Simulation summary

Within HSE06, the H-In pair (Hᵢ–In_Sn) in tetragonal rutile SnO₂ (charge +1, spin 1/2, about C1 symmetry, nucleus: Sn with 6 O at 2.04 to 2.09 Å, 4.78 Å from the atom with the most spin) is found to have a net spin on the atom (in its Voronoi cell) of 0.000 electrons and a net d spin on the atom (in its PAW sphere) of 0.001 electrons.

Within HSE06-D3(BJ)//r2SCAN+rVV10, a neutral Se atom on P's site in H-covered InP(001)-2×2 (one H on each dimer, 1.39 nm² cell) (remark: r2SCAN+rVV10 missed its lab check) is found to have a segregation energy from the ninth atomic layer to the third atomic layer (negative if favourable) of -0.28 eV, a segregation energy from the ninth atomic layer to the fifth atomic layer (negative if favourable) of -0.17 eV and a segregation energy from the ninth atomic layer to the seventh atomic layer (negative if favourable) of -0.11 eV.

Within LAK ΔSCF on r2SCAN geometries, an O atom (neighbours Zn at 1.92 Å (which has 4 O), Ga at 1.96 Å (5 O), Zn at 2.05 Å (4 O), Zn at 2.11 Å (4 O)) in a-Ga-Zn-O (cation ratio Ga:Zn = 1:5) (defect-free, quenched sample 6) (remark: not checked against measurements; a learned potential made the glass) is found to have a core-level O 1s binding-energy shift (relative to its element's mean in the defect-free film) of 0.08 eV.

Within HSE06 ΔSCF, an O atom (bonded to 2 Si at 1.62 to 1.63 Å with an angle of 129°; 4.1 Å from the defect's centre; 2.1 Å into the amorphous SiO2 from the interface) at an O dangling bond (backed by one Si) with added CH3 (charge 0; 4.8 Å into the amorphous SiO2 from the interface) in a stack of SiO₂/Si(001) (remark: atoms' shifts narrowly missed their lab check; one small model of the interface) is found to have a core-level O 1s binding-energy shift (relative to the same atom without the defect) of -0.33 eV.

Within RPBE on r2SCAN geometries, a struck O lattice atom in hafnium oxide HfO₂ (monoclinic baddeleyite structure, axes a < b < c, β = 99°, bonded to 3 Hf, 192-atom cell at 0 K, kicked about 3° off [100], 34° from pointing at a bonded neighbour, on a line that passes 1.1 Å from the O atom 2.8 Å ahead, one trajectory after a recoil of 27.1 eV) (remark: not checked against measurements) is found to have a potential energy over the perfect crystal's (at the trajectory's highest frame) of 18.70 eV.

Within r2SCAN, the Si-Ca pair (Si_Ga–Ca_Ga) in gallium nitride GaN (net spin 1 μB at charge +1 and 0 μB at charge 0) (remark: one charge would lose its carrier to a band; such energies were too low in their lab check) is found to have a vertical emission energy if radiative (electron capture at charge +1) of 2.23 eV and a vertical photoionization energy (hole release from charge +1) of 0.13 eV.

Within RPBE//r2SCAN+rVV10, the reaction OH* + NH3 → NH2* + H2O (surface group's replacement) on hydroxylated h-La₂O₃(0001) with 10.0 OH/nm² (1.20 nm² cell) (remark: not checked against measurements; a higher saddle may lie on the way; a lower path may exist; the path ends above the lowest product, and the step's own rise may be far lower; the product isn't quite the equation's; the saddle covers only a later part of the step) is found to have an overall barrier (largest rise from any state to a later one, desorption included) of 1.42 eV.

gaseous GaCl2(hmds) (name: (bis(trimethylsilyl)amido)dichlorogallium) was studied in B2GP-PLYP-D3(BJ)//ωB97X-D3(BJ), where its vertical ionization energy equals 9.05 eV.

Zr substituting for Ru in amorphous Ru₇₀Ta₃₀ (mean over sites) was studied in r2SCAN (remark: not checked against measurements; a learned potential made the glass; only 2 sites gave a value; sites were chosen for an easy hop of the host's atom), where its barrier to hop into a neighbouring Ru vacancy equals 0.29 eV.

Within LC-ωPBE-D3(BJ)/SMD//B3LYP-D4, HF₂⁻-induced splitting of Y(OH)₂(H₂O)-OY(OH)₂(H₂O) (Y₂O₃ model cluster) at its Y–O bond under aqueous conditions (3 further explicit waters, etchant at 1 mol/L, a path on which the metal first binds the new group) (remark: this method missed its lab check; the metal has fewer neighbors than in many solids, so may react far more easily than its film; the metal may hold too few waters; ωB97M-V's barriers on metals are below measured ones; forms with a further bridge, which can be much lower, were left out) is found to have a Gibbs energy barrier at 25 °C (largest rise from the reactants or any minimum reached first) of 35.5 kJ/mol and a log10 of the Eyring rate per bond in s⁻¹ (25 °C, 1 mol/L of etchant) of 6.6.

Within TASK on r2SCAN geometries, Zn₂SnO₄ (P₄₁₂₂) with 6.25% of the Sn atoms replaced by Zr (7.7×10²⁰ cm⁻³) (periodic array of neutral dopants, at the undoped r2SCAN lattice, no spin-orbit coupling) (remark: not checked against measurements) is found to have a band velocity relative to the undoped band's (corrected for the array's band folding, conduction band, at the level that one electron per dopant would reach) of 1, a spectral weight kept by the unfolded band (conduction band, at the level that one electron per dopant would reach) of 97 %, a share of the band on Zr (conduction band, at the level that one electron per dopant would reach) of 0.2 % and a share of the band on the replaced atom before doping (conduction band, at the level that one electron per dopant would reach) of 1.5 %.

The reaction C2H2(g) → C2H2* (addition to dangling bonds; one C atom bonds to the bare site) at a bare C atom on otherwise H-covered diamond(110) (a neighbouring C bears H, 1.07 nm² cell) was studied in rev-vdW-DF2//r2SCAN+rVV10 (remark: r2SCAN+rVV10 missed its lab check on barriers), where its activation barrier (from the adsorbed state) equals 0.42 eV, its transition-state energy (relative to the separated reactants) equals 0.19 eV, its reverse barrier equals 0.61 eV and its overall barrier (largest rise from any state to a later one) equals 0.42 eV.